{"compound": "the reaction SiCl3N(C(CH3)(NCH(CH3)2))(CH(CH3)2)* → iPr-amd* + SiCl3* on Si-terminated CoSi2(111)", "system": "iPr-amd: N,N'-diisopropylacetamidinate", "method": "harmonic transition-state theory on r²SCAN+rVV10//rev-vdW-DF2", "remark": "the same calculation in rev-vdW-DF2 missed its lab check on barriers; a lower, chelated state may have been missed; a lower path, on which other bonds change too, may exist", "log10 of the forward rate constant in s⁻¹ at 200 °C": -14.6, "log10 of the forward rate constant in s⁻¹ at 300 °C": -10.0, "log10 of the forward rate constant in s⁻¹ at 400 °C": -6.8}
{"compound": "reaction of the adsorbed tetramethylethylenediamine complex Ni(tmeda)Cl₂ with adsorbed AlI₂ to yield the adsorbates Ni(tmeda)Cl and AlClI₂ on NiAl(110) terminated by aluminum and nickel", "system": "tmeda: tetramethylethylenediamine", "method": "harmonic transition-state theory on r²SCAN+rVV10//rev-vdW-DF2", "remark": "the same calculation in rev-vdW-DF2 missed its lab check on barriers; further bonds break past the saddle", "base-10 logarithm of the per-site forward rate constant in s⁻¹ at 200 °C and unit coverages": 11.9, "base-10 logarithm of the per-site forward rate constant in s⁻¹ at 300 °C and unit coverages": 12.1, "base-10 logarithm of the per-site forward rate constant in s⁻¹ at 400 °C and unit coverages": 12.2}
{"compound": "surface reaction NH₃* + O* ⟶ NH₂* + OH* on the Ni(111) slab", "method": "harmonic transition-state theory on RPBE//rev-vdW-DF2", "remark": "a lower minimum lies just before the saddle", "base-10 logarithm of the per-site forward rate constant in s⁻¹ at 200 °C and unit coverages": 2.4, "base-10 logarithm of the per-site forward rate constant in s⁻¹ at 300 °C and unit coverages": 4.3, "base-10 logarithm of the per-site forward rate constant in s⁻¹ at 400 °C and unit coverages": 5.6}
{"compound": "elementary step CH₃C* + * → CH₂C* + H* on Ir(111)", "method": "harmonic transition-state theory on r²SCAN+rVV10//rev-vdW-DF2", "remark": "the same calculation in rev-vdW-DF2 missed its lab check on barriers", "log10 of the forward rate constant in s⁻¹ at 200 °C": 4.8, "log10 of the forward rate constant in s⁻¹ at 300 °C": 6.2, "log10 of the forward rate constant in s⁻¹ at 400 °C": 7.1, "log10 of the reverse rate constant in s⁻¹ at 300 °C, per site at unit coverages": 6.4}
{"compound": "reaction Mo(CH2CCH2)Cp(CO)2* → MoCp(CO)2* + CH2CCH2* on Mo(111)", "method": "harmonic transition-state theory on RPBE//rev-vdW-DF2", "log10 of the forward rate constant in s⁻¹ at 200 °C": 6.9, "log10 of the forward rate constant in s⁻¹ at 300 °C": 8.1, "log10 of the forward rate constant in s⁻¹ at 400 °C": 8.8, "log10 of the reverse rate constant in s⁻¹ at 300 °C, per site at unit coverages": 6.9}
{"compound": "RhCl(a) → Rh(a) + Cl(a) dissociation step on the Rh(111) facet", "method": "harmonic transition-state theory on r²SCAN+rVV10//rev-vdW-DF2", "remark": "the same calculation in rev-vdW-DF2 missed its lab check on barriers; the slab's lower magnetic state isn't used", "log10 of the forward rate constant in s⁻¹ at 200 °C": 10.0, "log10 of the forward rate constant in s⁻¹ at 300 °C": 10.4, "log10 of the forward rate constant in s⁻¹ at 400 °C": 10.8, "log10 of the reverse rate constant in s⁻¹ at 300 °C, per site at unit coverages": 10.4}
{"compound": "elementary step Ta(NH)Cl₄(ad) → TaCl₄(ad) + NH(ad) on ε-TaN(10-11) terminated by N atoms", "method": "harmonic transition-state theory on RPBE//rev-vdW-DF2", "remark": "a bond is so stretched that an adsorbate may be little more than its pieces; the barrier may be far too high, as the path may not begin at the reactant's lowest pose", "log10 of the forward rate constant in s⁻¹ at 200 °C": -0.3, "log10 of the forward rate constant in s⁻¹ at 300 °C": 1.9, "log10 of the forward rate constant in s⁻¹ at 400 °C": 3.5}
{"compound": "elementary step CHOH* → COH* + H* at the Si/Ti-terminated (0001) surface of Ti₅Si₃", "method": "harmonic transition-state theory on optB88-vdW//rev-vdW-DF2", "remark": "the same calculation in rev-vdW-DF2 missed its lab check on barriers; the program warned about an electronic state; the saddle is mainly another motion than the bond's breaking", "log10 of the forward rate constant in s⁻¹ at 200 °C": 4.4, "log10 of the forward rate constant in s⁻¹ at 300 °C": 5.9, "log10 of the forward rate constant in s⁻¹ at 400 °C": 7.0, "log10 of the reverse rate constant in s⁻¹ at 300 °C, per site at unit coverages": -1.9}
{"compound": "the reaction Ti(NH2)Cl2* → TiCl2* + NH2* on N/Ti-terminated TiN(100)", "method": "harmonic transition-state theory on RPBE//rev-vdW-DF2", "log10 of the forward rate constant in s⁻¹ at 200 °C": -1.4, "log10 of the forward rate constant in s⁻¹ at 300 °C": 1.0, "log10 of the forward rate constant in s⁻¹ at 400 °C": 2.8, "log10 of the reverse rate constant in s⁻¹ at 300 °C, per site at unit coverages": 9.0}
{"compound": "splitting of chemisorbed Pt(CH₂) into a platinum adatom and adsorbed CH₂ on Pt(111)", "method": "harmonic transition-state theory on rev-vdW-DF2", "remark": "this method missed its lab check on barriers", "log10 of the forward rate constant in s⁻¹ at 200 °C": 5.1, "log10 of the forward rate constant in s⁻¹ at 300 °C": 6.5, "log10 of the forward rate constant in s⁻¹ at 400 °C": 7.4, "log10 of the reverse rate constant in s⁻¹ at 300 °C, per site at unit coverages": 9.1}
{"compound": "elementary step CH₂CH* + * → C₂H₂* + H* on Ru(10-15)", "method": "harmonic transition-state theory on optB88-vdW//rev-vdW-DF2", "remark": "the same calculation in rev-vdW-DF2 missed its lab check on barriers", "log10 of the forward rate constant in s⁻¹ at 200 °C": 10.3, "log10 of the forward rate constant in s⁻¹ at 300 °C": 10.8, "log10 of the forward rate constant in s⁻¹ at 400 °C": 11.1, "log10 of the reverse rate constant in s⁻¹ at 300 °C, per site at unit coverages": 4.6}
{"compound": "the reaction NH2* + O* → NH* + OH* on Si-terminated NbSi2(10-12)", "method": "harmonic transition-state theory on RPBE//rev-vdW-DF2", "remark": "the surface itself rearranges; the barrier may be too low, as DFT didn't follow the whole path", "base-10 logarithm of the per-site forward rate constant in s⁻¹ at 200 °C and unit coverages": 1.4, "base-10 logarithm of the per-site forward rate constant in s⁻¹ at 300 °C and unit coverages": 3.4, "base-10 logarithm of the per-site forward rate constant in s⁻¹ at 400 °C and unit coverages": 4.8, "log10 of the reverse rate constant in s⁻¹ at 300 °C, per site at unit coverages": 7.0}
{"compound": "dissociation of adsorbed C₂H₆ into 2 adsorbed CH₃ on Si-terminated PtSi(011) (lattice parameters b < a < c)", "method": "harmonic transition-state theory on r²SCAN+rVV10//rev-vdW-DF2", "remark": "the same calculation in rev-vdW-DF2 missed its lab check on barriers", "log10 of the forward rate constant in s⁻¹ at 200 °C": -5.8, "log10 of the forward rate constant in s⁻¹ at 300 °C": -2.6, "log10 of the forward rate constant in s⁻¹ at 400 °C": -0.4, "log10 of the reverse rate constant in s⁻¹ at 300 °C, per site at unit coverages": -19.3, "common logarithm of the reaction probability per molecule striking the surface from the gas at 300 °C": -14.4}
{"compound": "elementary step Ru(CH₃)F₄* + * → RuF₄* + CH₃* on Al-terminated RuAl(100)", "method": "harmonic transition-state theory on optB88-vdW//rev-vdW-DF2", "remark": "the same calculation in rev-vdW-DF2 missed its lab check on barriers; further bonds break past the saddle", "log10 of the forward rate constant in s⁻¹ at 200 °C": -12.9, "log10 of the forward rate constant in s⁻¹ at 300 °C": -8.5, "log10 of the forward rate constant in s⁻¹ at 400 °C": -5.3, "log10 of the reverse rate constant in s⁻¹ at 300 °C, per site at unit coverages": -11.8}
{"compound": "bond cleavage in Mo(NH)(CO)* yielding MoN(CO)* and H* on the Mo/N-terminated (001) facet of β-phase Mo₂N", "method": "harmonic transition-state theory on optB88-vdW//rev-vdW-DF2", "remark": "the same calculation in rev-vdW-DF2 missed its lab check on barriers", "log10 of the forward rate constant in s⁻¹ at 200 °C": 0.8, "log10 of the forward rate constant in s⁻¹ at 300 °C": 3.0, "log10 of the forward rate constant in s⁻¹ at 400 °C": 4.6, "log10 of the reverse rate constant in s⁻¹ at 300 °C, per site at unit coverages": 3.4}
{"compound": "reaction CH3C(CH2)CH2* → tmm* + H* on Al-terminated θ-CuAl2(001)", "system": "tmm: trimethylenemethane", "method": "harmonic transition-state theory on RPBE//rev-vdW-DF2", "log10 of the forward rate constant in s⁻¹ at 200 °C": 4.3, "log10 of the forward rate constant in s⁻¹ at 300 °C": 5.9, "log10 of the forward rate constant in s⁻¹ at 400 °C": 7.0, "log10 of the reverse rate constant in s⁻¹ at 300 °C, per site at unit coverages": 3.3}
{"compound": "the reaction cyclo[CH2CH2CHCHCH]* → CpH* + H* on Ru/Si-terminated CsCl-type RuSi(110)", "method": "harmonic transition-state theory on optB88-vdW//rev-vdW-DF2", "remark": "the same calculation in rev-vdW-DF2 missed its lab check on barriers", "log10 of the forward rate constant in s⁻¹ at 200 °C": 8.0, "log10 of the forward rate constant in s⁻¹ at 300 °C": 9.0, "log10 of the forward rate constant in s⁻¹ at 400 °C": 9.7, "log10 of the reverse rate constant in s⁻¹ at 300 °C, per site at unit coverages": 8.5}
{"compound": "AlClI₂(ads) → AlI₂(ads) + Cl(ads) on Al-terminated Al₃Ta(110)", "method": "harmonic transition-state theory on r²SCAN+rVV10//rev-vdW-DF2", "remark": "the same calculation in rev-vdW-DF2 missed its lab check on barriers; no saddle was found on the path", "log10 of the forward rate constant in s⁻¹ at 200 °C": 8.6, "log10 of the forward rate constant in s⁻¹ at 300 °C": 9.5, "log10 of the forward rate constant in s⁻¹ at 400 °C": 10.2, "log10 of the reverse rate constant in s⁻¹ at 300 °C, per site at unit coverages": 13.1, "common logarithm of the reaction probability per molecule striking the surface from the gas at 300 °C": 0.0}
{"compound": "SiCl₃F(ads) → SiCl₂F(ads) + Cl(ads) on Si-terminated tetragonal WSi₂(112)", "method": "harmonic transition-state theory on RPBE//rev-vdW-DF2", "remark": "DFT didn't follow the whole path; the saddle is mainly another motion than the bond's breaking; the reactant is unbound in this method, so this means little", "log10 of the forward rate constant in s⁻¹ at 200 °C": 5.4, "log10 of the forward rate constant in s⁻¹ at 300 °C": 6.6, "log10 of the forward rate constant in s⁻¹ at 400 °C": 7.4}
{"compound": "reaction Ti(Cp)* + H* → Ti* + CpH* on Al-terminated Al3Ti(110)", "method": "harmonic transition-state theory on optB88-vdW//rev-vdW-DF2", "remark": "the same calculation in rev-vdW-DF2 missed its lab check on barriers; the saddle is only one stage's, and another may be higher; DFT didn't follow the whole path", "base-10 logarithm of the per-site forward rate constant in s⁻¹ at 200 °C and unit coverages": -17.8, "base-10 logarithm of the per-site forward rate constant in s⁻¹ at 300 °C and unit coverages": -12.5, "base-10 logarithm of the per-site forward rate constant in s⁻¹ at 400 °C and unit coverages": -8.9, "log10 of the reverse rate constant in s⁻¹ at 300 °C, per site at unit coverages": 6.7}
{"compound": "SiHCl₃(ad) → SiHCl₂(ad) + Cl(ad) on Ni/Si-terminated NiSi(111) precovered with 2.6 × 10¹⁴ Si atoms/cm²", "system": "1.16 nm² cell", "method": "harmonic transition-state theory on RPBE//rev-vdW-DF2", "remark": "the reactant is unbound in this method, so this means little", "log10 of the forward rate constant in s⁻¹ at 200 °C": -2.5, "log10 of the forward rate constant in s⁻¹ at 300 °C": 0.1, "log10 of the forward rate constant in s⁻¹ at 400 °C": 1.9}
{"compound": "reaction Rh(C2H4)2(Cp)* + H* → Rh(C2H4)2* + CpH* on Al/Rh-terminated RhAl(110)", "method": "harmonic transition-state theory on optB88-vdW//rev-vdW-DF2", "remark": "the same calculation in rev-vdW-DF2 missed its lab check on barriers; the path may rise further; only an estimate, as no saddle converged", "base-10 logarithm of the per-site forward rate constant in s⁻¹ at 200 °C and unit coverages": 1.2, "base-10 logarithm of the per-site forward rate constant in s⁻¹ at 300 °C and unit coverages": 3.2, "base-10 logarithm of the per-site forward rate constant in s⁻¹ at 400 °C and unit coverages": 4.6, "log10 of the reverse rate constant in s⁻¹ at 300 °C, per site at unit coverages": -8.4}
{"compound": "surface dissociation of adsorbed P2 to 2 adsorbed P atoms on the silicon-terminated (110) facet of Mo₃Si", "method": "harmonic transition-state theory on optB88-vdW//rev-vdW-DF2", "remark": "the same calculation in rev-vdW-DF2 missed its lab check on barriers; a bond is so stretched that an adsorbate may be little more than its pieces", "log10 of the forward rate constant in s⁻¹ at 200 °C": 10.2, "log10 of the forward rate constant in s⁻¹ at 300 °C": 10.6, "log10 of the forward rate constant in s⁻¹ at 400 °C": 10.9}
{"compound": "reaction SiCl₂SiCl₃* → SiCl₃* + SiCl₂* on Si-terminated IrSi(011) (axes b < a < c)", "method": "harmonic transition-state theory on rev-vdW-DF2", "remark": "this method missed its lab check on barriers; the barrier may be too low, as DFT didn't follow the whole path", "log10 of the forward rate constant in s⁻¹ at 200 °C": 8.9, "log10 of the forward rate constant in s⁻¹ at 300 °C": 9.6, "log10 of the forward rate constant in s⁻¹ at 400 °C": 10.1, "log10 of the reverse rate constant in s⁻¹ at 300 °C, per site at unit coverages": -2.4}
{"compound": "the reaction cyclo[CCHCHCHCHCH]* → cyclo[CCCHCHCHCH]* + H* on Si-terminated TiSi(210) (axes b < c < a)", "method": "harmonic transition-state theory on optB88-vdW//rev-vdW-DF2", "remark": "the same calculation in rev-vdW-DF2 missed its lab check on barriers", "log10 of the forward rate constant in s⁻¹ at 200 °C": 4.0, "log10 of the forward rate constant in s⁻¹ at 300 °C": 5.6, "log10 of the forward rate constant in s⁻¹ at 400 °C": 6.7, "log10 of the reverse rate constant in s⁻¹ at 300 °C, per site at unit coverages": 8.3}
{"compound": "HI* + O* → OH* + I* on an Si-terminated NiSi₂(111) slab", "method": "harmonic transition-state theory on optB88-vdW//rev-vdW-DF2", "remark": "the same calculation in rev-vdW-DF2 missed its lab check on barriers; the path may rise further; only an estimate, as no saddle converged", "base-10 logarithm of the per-site forward rate constant in s⁻¹ at 200 °C and unit coverages": 11.8, "base-10 logarithm of the per-site forward rate constant in s⁻¹ at 300 °C and unit coverages": 11.9, "base-10 logarithm of the per-site forward rate constant in s⁻¹ at 400 °C and unit coverages": 12.0, "log10 of the reverse rate constant in s⁻¹ at 300 °C, per site at unit coverages": -5.0}
{"compound": "reaction Rh(Me-amd)(CO)2* + H* → Rh(CO)2* + HMe-amd* on Si-terminated MnP-type RhSi(011) (axes b < a < c)", "system": "HMe-amd: N,N'-dimethylacetamidine, Me-amd: N,N'-dimethylacetamidinate", "method": "harmonic transition-state theory on optB88-vdW//rev-vdW-DF2", "remark": "the same calculation in rev-vdW-DF2 missed its lab check on barriers", "base-10 logarithm of the per-site forward rate constant in s⁻¹ at 200 °C and unit coverages": 6.6, "base-10 logarithm of the per-site forward rate constant in s⁻¹ at 300 °C and unit coverages": 7.6, "base-10 logarithm of the per-site forward rate constant in s⁻¹ at 400 °C and unit coverages": 8.4, "log10 of the reverse rate constant in s⁻¹ at 300 °C, per site at unit coverages": 2.5}
{"compound": "reaction MoF5* + SiH3* → MoF4* + SiH3F* on Si-terminated hexagonal MoSi2(10-11)", "method": "harmonic transition-state theory on RPBE//rev-vdW-DF2", "remark": "the surface itself rearranges; the barrier may be too low, as DFT didn't follow the whole path", "base-10 logarithm of the per-site forward rate constant in s⁻¹ at 200 °C and unit coverages": 3.5, "base-10 logarithm of the per-site forward rate constant in s⁻¹ at 300 °C and unit coverages": 5.3, "base-10 logarithm of the per-site forward rate constant in s⁻¹ at 400 °C and unit coverages": 6.5, "log10 of the reverse rate constant in s⁻¹ at 300 °C, per site at unit coverages": 2.1}
{"compound": "CHNH₂* dissociation into NH₂* and CH* on W(110)", "method": "harmonic transition-state theory on rev-vdW-DF2", "remark": "this method missed its lab check on barriers", "log10 of the forward rate constant in s⁻¹ at 200 °C": 8.8, "log10 of the forward rate constant in s⁻¹ at 300 °C": 9.6, "log10 of the forward rate constant in s⁻¹ at 400 °C": 10.2, "log10 of the reverse rate constant in s⁻¹ at 300 °C, per site at unit coverages": -4.6}
{"compound": "reaction ScCl* → Sc* + Cl* on Al/Sc-terminated Al3Sc(111) precovered with 12.1 N per nm²", "system": "1.16 nm² cell", "method": "harmonic transition-state theory on RPBE//rev-vdW-DF2", "remark": "the surface itself rearranges; the layer has a lower arrangement that the search missed; the barrier may be too high, as the path starts above the reactants' lowest state; the layer rearranges into a higher form than its reference, and a lower one may exist; may include a further rebuilding of the surface", "log10 of the forward rate constant in s⁻¹ at 200 °C": -5.5, "log10 of the forward rate constant in s⁻¹ at 300 °C": -2.4, "log10 of the forward rate constant in s⁻¹ at 400 °C": -0.1}
{"compound": "reaction NH3* + I* → NH2* + HI* on Si-terminated ZrSi2(021) (axes c < a < b)", "method": "harmonic transition-state theory on rev-vdW-DF2", "remark": "this method missed its lab check on barriers", "base-10 logarithm of the per-site forward rate constant in s⁻¹ at 200 °C and unit coverages": -0.4, "base-10 logarithm of the per-site forward rate constant in s⁻¹ at 300 °C and unit coverages": 1.9, "base-10 logarithm of the per-site forward rate constant in s⁻¹ at 400 °C and unit coverages": 3.5, "log10 of the reverse rate constant in s⁻¹ at 300 °C, per site at unit coverages": 8.3}
{"compound": "dissociation of adsorbed Al(CH₃CH(CH₂)CH₃)(acac) into adsorbed Al(CH₃CH(CH₂)CH₃) and adsorbed acac on the Al/Ir-terminated IrAl(110) surface", "system": "acac: acetylacetonate", "method": "harmonic transition-state theory on RPBE//rev-vdW-DF2", "remark": "the saddle has no imaginary mode on a rigid slab; the surface itself rearranges", "log10 of the forward rate constant in s⁻¹ at 200 °C": -0.1, "log10 of the forward rate constant in s⁻¹ at 300 °C": 2.2, "log10 of the forward rate constant in s⁻¹ at 400 °C": 3.8, "log10 of the reverse rate constant in s⁻¹ at 300 °C, per site at unit coverages": 5.5}